{"compound": "H interstitial at the SiO2/Si0.75Ge0.25(110) interface (Si0.75Ge0.25 strained to Si)", "system": "0.4 Å into the amorphous SiO2 from interface 1, bonded to 1 Si at charge +1, bonded to 1 Si at charge -1", "method": "DFT (r2SCAN)", "remark": "one site in one model; one charge is only metastable; the same calculation in HSE06 missed its lab check", "(+1/0) charge transition level above the VBM of Si0.75Ge0.25 [eV]": 0.72}